Co$_2$Fe$_3$Ni$_7$ (P2/m) | MEAM (force field) | shear modulus (VRH average) 91.99 GPa | Hill-averaged Young's modulus 238.3 GPa | highest Γ-point phonon frequency of the simulation cell 304.1 cm-1 | ν$_H$ 0.295 | longitudinal wave velocity of the polycrystalline aggregate 6.083 km/s | isotropic aggregate V$_S$ 3.277 km/s
Cd$_3$MgTe$_5$Zn (R3m) | SevenNet-0 (machine-learned potential) | shear modulus (VRH average) 11.10 GPa | Hill-averaged Young's modulus 30.20 GPa | elastic tensor component C$_{11}$ 52.82 GPa | elastic tensor component C$_{12}$ 28.35 GPa | elastic tensor component C$_{13}$ 26.00 GPa | elastic tensor component C$_{33}$ 57.16 GPa
Sn3Si5 (P-43m) | PET-OMAD-S (machine-learned potential) | shear modulus (VRH average) 30.99 GPa | Hill-averaged Young's modulus 80.04 GPa | highest Γ-point phonon frequency of the simulation cell 418.1 cm-1 | ΔH$_{mix}$ from the Fd-3m end members Si and Sn 132.1 meV atom⁻¹
Au$_6$HfIn$_6$Zr$_3$ (I-42m) | PET-MAD-S 1.6 (machine-learned potential) | shear modulus (VRH average) 30.76 GPa | Hill-averaged Young's modulus 83.69 GPa | highest Γ-point phonon frequency of the simulation cell 202.2 cm-1 | mixing energy relative to Zr$_2$Au$_3$In$_3$ and Hf$_2$Au$_3$In$_3$ in the P-4m2 structure 3.899 meV atom⁻¹
Al4PSb3 (Amm2) | DFT-PBEsol | shear modulus (VRH average) 31.59 GPa | Hill-averaged Young's modulus 80.45 GPa | ν$_H$ 0.273 | empirical Vickers hardness estimate 4.770 GPa | longitudinal wave velocity of the polycrystalline aggregate 5.103 km/s | isotropic aggregate V$_S$ 2.850 km/s
rock-salt SrSe (Fm-3m) | PET-OMAD-S (machine-learned potential) | shear modulus (VRH average) 26.68 GPa | Hill-averaged Young's modulus 65.63 GPa | elastic tensor component C$_{11}$ 98.93 GPa | elastic tensor component C$_{12}$ 11.25 GPa | elastic tensor component C$_{44}$ 18.91 GPa | ν$_H$ 0.230
LaY3Se4 (Pm-3m) | PET-OMat-S (machine-learned potential) | shear modulus (VRH average) 18.56 GPa | Hill-averaged Young's modulus 51.31 GPa | elastic tensor component C$_{11}$ 173.7 GPa | elastic tensor component C$_{12}$ 21.84 GPa | elastic tensor component C$_{44}$ 3.04 GPa | ν$_H$ 0.382
Hf2Se3S (P-3m1) | SevenNet-l3i5+D3(BJ) (machine-learned potential) | shear modulus (VRH average) 22.30 GPa | Hill-averaged Young's modulus 55.86 GPa | elastic tensor component C$_{11}$ 106.2 GPa | elastic tensor component C$_{12}$ 30.06 GPa | elastic tensor component C$_{13}$ 13.55 GPa | elastic tensor component C$_{33}$ 45.75 GPa